{"compound": "LiSnTe2", "space_group": "No. 15", "system": "(24-1) surface plane", "method": "DFT-r2SCAN", "specific surface energy [J m⁻²]": 0.24}
{"compound": "InGaTe", "space_group": "P3m1", "system": "(10-10) surface", "method": "DFT-r2SCAN", "specific surface energy [J m⁻²]": 0.28}
{"compound": "ZnSnSb2", "space_group": "No. 122", "system": "(213) surface plane", "method": "DFT-r2SCAN", "remark": "may be polar", "specific surface energy [J m⁻²]": 0.59}
{"compound": "PbHfO3", "space_group": "No. 148", "system": "(0001) surface plane", "method": "r2SCAN+rVV10", "specific surface energy [J m⁻²]": 0.17}
{"compound": "BiSb3Te3S3", "space_group": "Cm", "system": "(20-1) surface", "method": "r2SCAN+rVV10", "specific surface energy [J m⁻²]": 0.30}
{"compound": "LaAu2", "space_group": "P6/mmm", "system": "(10-11) surface", "method": "DFT-r2SCAN", "specific surface energy [J m⁻²]": 0.82}
{"compound": "La17Sn6WO36", "space_group": "No. 1", "system": "(100) surface plane", "method": "DFT-r2SCAN", "remark": "perhaps lowered by a distortion", "specific surface energy [J m⁻²]": 0.60}
{"compound": "Ba3V2O8", "space_group": "R-3m", "system": "(11-20) surface", "method": "r2SCAN+rVV10", "specific surface energy [J m⁻²]": 0.85}
{"compound": "LiSnBr3", "space_group": "No. 161", "system": "(02-21) surface plane", "method": "r2SCAN+rVV10", "specific surface energy [J m⁻²]": 0.22}
{"compound": "hexagonal WSi2", "system": "(0001) surface plane", "method": "DFT-r2SCAN", "specific surface energy [J m⁻²]": 2.03}
{"compound": "Bi3GeSe6", "space_group": "No. 36", "system": "(130) surface plane", "method": "r2SCAN+rVV10", "remark": "perhaps lowered by a distortion", "specific surface energy [J m⁻²]": 0.33}
{"compound": "Mn2Ni5Ge", "space_group": "No. 123", "system": "(001) surface plane", "method": "DFT-r2SCAN", "specific surface energy [J m⁻²]": 1.92}
{"compound": "Na2PtS2", "space_group": "Cmc21", "system": "(021) surface", "method": "r2SCAN+rVV10", "specific surface energy [J m⁻²]": 0.56}
{"compound": "LaMg6Ge2", "space_group": "No. 123", "system": "(001) surface plane", "method": "DFT-r2SCAN", "specific surface energy [J m⁻²]": 0.78}
{"compound": "CuNiSe2", "space_group": "P-1", "system": "(101) surface", "method": "DFT-r2SCAN", "specific surface energy [J m⁻²]": 0.41}
{"compound": "Zr6Pd7Al16", "space_group": "No. 225", "system": "(331) surface plane", "method": "r2SCAN+rVV10", "specific surface energy [J m⁻²]": 2.02}
{"compound": "Mg2NiNb2O8", "space_group": "No. 15", "system": "(100) surface plane", "method": "DFT-r2SCAN", "specific surface energy [J m⁻²]": 1.11}
{"compound": "Ni3IrGe4", "space_group": "No. 6", "system": "(001) surface plane, no spin", "method": "DFT-r2SCAN", "specific surface energy [J m⁻²]": 1.62}
{"compound": "ZrGaAl2", "space_group": "No. 139", "system": "(001) surface plane", "method": "DFT-r2SCAN", "specific surface energy [J m⁻²]": 1.70}
{"compound": "ZrTi7O16", "space_group": "No. 1", "system": "(1-10) surface plane", "method": "DFT-r2SCAN", "specific surface energy [J m⁻²]": 1.10}
{"compound": "wurtzite HgTe", "space_group": "No. 186", "system": "(10-12) surface plane", "method": "r2SCAN+rVV10", "specific surface energy [J m⁻²]": 0.30}
{"compound": "Zn5Te4Se", "space_group": "No. 44", "system": "(152) surface plane", "method": "r2SCAN+rVV10", "specific surface energy [J m⁻²]": 0.45}
{"compound": "NaGdBr4", "space_group": "P2/c", "system": "(110) surface", "method": "r2SCAN+rVV10", "specific surface energy [J m⁻²]": 0.25}
{"compound": "ScFe6Ge6", "space_group": "No. 191", "system": "(0001) surface plane", "method": "DFT-r2SCAN", "specific surface energy [J m⁻²]": 1.38}
{"compound": "NaY18Cu5Si6S42", "space_group": "No. 146", "system": "(01-12) surface plane", "method": "DFT-r2SCAN", "remark": "perhaps lowered by a distortion", "specific surface energy [J m⁻²]": 0.77}
{"compound": "Th3GeO8", "space_group": "I-42m", "system": "(110) surface", "method": "DFT-r2SCAN", "specific surface energy [J m⁻²]": 1.18}
{"compound": "Zr3N2", "space_group": "No. 71", "system": "(010) surface plane", "method": "r2SCAN+rVV10", "specific surface energy [J m⁻²]": 1.90}
{"compound": "Cu16Cd8GeSi7Se24S8", "space_group": "No. 8", "system": "(111) surface plane", "method": "DFT-r2SCAN", "specific surface energy [J m⁻²]": 0.45}
{"compound": "Au3Ga(NO2)4(NO3)16", "space_group": "No. 2", "system": "(100) surface plane", "method": "r2SCAN+rVV10", "specific surface energy [J m⁻²]": 0.22}
{"compound": "Cs3BiSe3", "space_group": "No. 198", "system": "(111) surface plane", "method": "DFT-r2SCAN", "specific surface energy [J m⁻²]": 0.21}
{"compound": "Zr6CoAs2", "space_group": "No. 189", "system": "(11-21) surface plane, no spin", "method": "r2SCAN+rVV10", "specific surface energy [J m⁻²]": 1.97}
{"compound": "cubic SrSnO3", "space_group": "Pm-3m", "system": "(110) surface", "method": "DFT-r2SCAN", "specific surface energy [J m⁻²]": 1.40}